Simulation summary

Calculations on Nb$_2$ZrO$_6$F$_2$ in Cmm2 with HSE06 yield a computed minimum direct band gap of 4.71 eV. With r2SCAN+rVV10, we obtain for PdRb$_2$Se$_2$ in Immm a computed minimum direct band gap of 1.62 eV. With HSE06, we obtain for ThKCs$_4$P$_3$ in C2/m a computed minimum direct band gap of 1.70 eV. Calculations on BiSbSe2I2 in P21/m with HSE06 yield a computed minimum direct band gap of 2.02 eV. Calculations on Hg$_2$As$_3$Br in C2/c with HSE06 yield a computed minimum direct band gap of 1.81 eV, a density of 7.44 g/cm3 and an energy relative to competing phases of 3 meV/atom. With HSE06+D3, we obtain for Pb$_2$Sr$_2$TeBr$_6$ in Imm2 a computed minimum direct band gap of 3.13 eV, a density of 5.96 g/cm3 and an energy relative to competing phases of 43 meV/atom. With r2SCAN, we obtain for delafossite TaCuN$_2$ in R$\bar{3}$m a computed minimum direct band gap of 0.99 eV. Calculations on NbSe$_2$Cl$_2$ in C2/m with HSE06 yield a computed minimum direct band gap of 1.59 eV.